transition-state theory on RPBE//r2SCAN+rVV10 gives the reaction SiH4(g) → SiH3* + H* (dissociative adsorption) at two neighbouring atoms of a step's edge (bare Si and bare Si) on stepped silicon (001)-(2×1) surface, nonrebonded SB edge structure, all other surface sites capped by H (slab model with a 4.73 nm² lateral cell) (remark: r2SCAN+rVV10 missed its lab check on barriers; a spin crossing wasn't calculated) a log10 of the number of barrier crossings per second per free site from the gas at 1 Torr, 400 °C of -0.7, a log10 of the number of barrier crossings per second per free site from the gas at 1 Torr, 600 °C of 0.1, a log10 of the number of barrier crossings per second per free site from the gas at 1 Torr, 800 °C of 0.7 and a log10 of the number of barrier crossings per second per free site from the gas at 1 Torr, 1000 °C of 1.1.